DFT results

| Formula | Space group | Functional | Result |
|---|---|---|---|
| PdV2 | P4/nmm, No. 129 | rSCAN | density of states within about 0.2 eV of the Fermi level 0.880 states/eV per atom |
| MoNbS2Se2 | P-6m2, No. 187 | r2SCAN+rVV10 | density of states within about 0.2 eV of the Fermi level 0.532 states/eV per atom |
| AlNiRuMg | F-43m, No. 216 | DFT-LDA | density of states within about 0.2 eV of the Fermi level 0.387 states/eV per atom; mean Fermi velocity 5.925 10⁵ m/s |
| AuSrSb | P-6m2, No. 187 | AM05 | density of states within about 0.2 eV of the Fermi level 0.278 states/eV per atom; mean Fermi velocity 4.281 10⁵ m/s; shear modulus (Hill average) 27.77 GPa; Young's modulus (Hill average) 71.22 GPa; elastic constant C11 128.2 GPa; elastic constant C12 64.72 GPa |